DFT results

1. tetragonal MgGe$_2$Bi$_2$ in I4$_1$/amd, No. 141: r²SCAN+rVV10 E$_f$ 0.12 eV per atom
2. rhombohedral Ga$_4$O$_3$ in R$\bar{3}$m, No. 166: r2SCAN meta-GGA E$_f$ -1.25 eV per atom